{"formula": "tetragonal Ga₂MoO₆", "sg": "P4₂/mnm, no. 136", "case": "temperature: 300", "xc": "DFT-PBEsol", "lattice thermal conductivity κl parallel to c at T = 300 K from Boltzmann transport calculations with the PBEsol functional [W m-1 K-1]": 3.97}
{"formula": "hexagonal BaZnOTe", "sg": "P6₃mc, no. 186", "xc": "TASK", "calculated Eg^dir − Eg (TASK) [eV]": 0.00}
{"formula": "BiAl(BO3)2", "sg": "C2", "xc": "HSEsol", "total magnetic moment per atom [Bohr magnetons per atom]": 0.0}
{"formula": "orthorhombic HgZn₃Te₄", "sg": "Pmn2₁, no. 31", "xc": "DFT-r2SCAN", "high-frequency dielectric constant ε∞": 8.55}